| Crystal | System | Functional | Remark | Voronoi atomic spin population ρ [electrons] | net s-electron spin within the atom's projector augmented-wave sphere [electrons] | Spin-up minus spin-down p occupation in the atom's PAW sphere [electrons] | Integrated d spin density inside the atomic PAW sphere [electrons] |
|---|---|---|---|---|---|---|---|
| diamond cubic Si | Se_Si-V_Si pair, charge 0, spin 1, about C3v symmetry, nucleus: Si with 4 Si at 2.36 Å, 3.96 Å from the atom with the most spin, mean of 3 alike | HSE06 | the ground state is unsure | 0.024 | 0.002 | 0.009 | 0.001 |